Task: estimate the r2SCAN meta-GGA result for tetragonal intermetallic Co₂IrPd₆Pt in P4/nmm.
Answer: D_calc 13.39 g cm⁻³, energy relative to competing phases 29 meV per atom, atomization energy per atom 4.70 eV per atom and density of states at the Fermi level 1.11 per eV per atom

Task: estimate the r2SCAN+rVV10 result for rhombohedral barium oxide Ba₆O in R3̄.
Answer: D_calc 4.03 g cm⁻³, atomization energy per atom 3.08 eV per atom and density of states at the Fermi level 0.715 per eV per atom

Task: estimate the r2SCAN+D4 result for triclinic Li₄Cu(C₆H₄O₃N)₄(OH)·3H₂O in P1.
Answer: D_calc 1.72 g cm⁻³ and energy relative to competing phases 278 meV per atom

Task: estimate the r2SCAN meta-GGA result for trigonal cesium hafnium nitride CsHf₉N₁₂ in P31m.
Answer: D_calc 9.02 g cm⁻³, atomization energy per atom 6.98 eV per atom and density of states at the Fermi level 0.189 per eV per atom

Q: What does r2SCAN meta-GGA give for LiMgCdGaO4 in P2/m?
A: The D_calc is 5.63 g cm⁻³, the energy relative to competing phases is 83 meV per atom and the atomization energy per atom is 4.39 eV per atom.

Task: estimate the r2SCAN meta-GGA result for Ag4Au4As in I4/mmm.
Answer: D_calc 13.58 g cm⁻³, energy relative to competing phases 87 meV per atom, atomization energy per atom 3.10 eV per atom and density of states at the Fermi level 0.29 per eV per atom

Task: estimate the r2SCAN meta-GGA result for hexagonal zirconium molybdenum carbide Zr₇Mo₅C₁₂ in P6̄2m.
Answer: D_calc 7.47 g cm⁻³, energy relative to competing phases 49 meV per atom, atomization energy per atom 7.24 eV per atom and density of states at the Fermi level 0.33 per eV per atom

Q: What does r2SCAN meta-GGA give for trigonal ordered Mg₁.₅Hg₀.₅Pt₃Ga in P3?
A: The D_calc is 13.54 g cm⁻³, the energy relative to competing phases is 135 meV per atom, the atomization energy per atom is 4.40 eV per atom and the density of states at the Fermi level is 0.26 per eV per atom.